DFT results

formula; symmetry; case; expt.; method; remark; mean electron mass [m_e]
Cl₄H₂Sn₂; P2₁/c, #14; -; -; LAK; doubtful; 1.47
Al₂SSeTe; Cm, #8; -; -; vdW-DF2; -; 0.26
C₂₀H₁₀N₂; P1̄, #2; P = 4 GPa; -; r2SCAN+D3(BJ); -; 2.02
O₆SnSr₂Zr; Fm3̄m, #225; -; -; r2SCAN+rVV10; -; 0.38
Sr2LuBiO6; C2/m; +0.8% biaxial strain in the (010) plane; -; DFT-r2SCAN; doubtful; 0.50
C16H12N8Se2; P-1; at 3 GPa; -; DFT (LDA); doubtful; 4.65
ZnTe; R-3m; -; ZnTe (F-43m): electron mass = 0.12 m_e (average weighted mass); mTASK; doubtful; 0.20
Zr4Pt4SnGeSi2; Pm; +2.4% uniaxial strain along [001]; -; DFT-HSE06; doubtful; 0.92